TiRhCoAl (space group P4mm) / PBEsol / K_0 202 GPa
Cl5K3Na2 (space group No. 71) / PBEsol / K_0 21 GPa
Ag7Au5In2Sn2 (space group No. 121) / PET-MAD-S 1.6 (machine-learned potential) / K_0 84 GPa
CoFe3Ni3 (space group No. 44) / MEAM (force field) / K_0 184 GPa
As3Cd3HgRb (space group No. 25) / MACE-MPA-0 (machine-learned potential) / K_0 22 GPa
spinel zinc indate / r2SCAN / K_0 157 GPa
Cs3KBr4 (space group Im-3m) / SevenNet-l3i5 (machine-learned potential) / K_0 14 GPa
Ni2O6SnTi (space group No. 146) / rigid-ion Morse (force field) / K_0 165 GPa
cubic silver oxide (space group No. 224) / PBE+U / K_0 74 GPa
NbPO5 (space group P4/nmm) / MACE-MPA-0 (machine-learned potential) / K_0 93 GPa
Zn4Si3GeN8 (space group P1) / MACE-MPA-0 (machine-learned potential) / K_0 185 GPa
ZrTiN (space group Pmn21) / PET-MAD-S 1.6 (machine-learned potential) / K_0 182 GPa